Computed values

Calculations on SiGe oxide etching by acid hydrolysis with H₃O⁺(aq) (cluster GeF₃-OSiH₃, Ge-O bond broken) (plus 3 explicit H2O, etchant conc. 1 M, proceeding associatively) with ωB97M-V/SMD//B3LYP-D4 (remark: this method missed its lab check) yield an electronic energy of INT1 (adduct) relative to the isolated reactants of -67.2 kJ/mol, an Eel(TS2, Ge–O forming) − Eel(separated reactants) of -54.5 kJ/mol, an electronic energy of the second reaction intermediate (adduct) measured from the reactants at infinite separation of -87.9 kJ/mol, an electronic energy of the third saddle point (H transfer) relative to the separated-reactant limit of -58.2 kJ/mol, an electronic energy of INT3 (adduct) relative to the separated reactants of -82.5 kJ/mol and an electronic energy of TS4 (H transfer) relative to the separated reactants of -77.2 kJ/mol.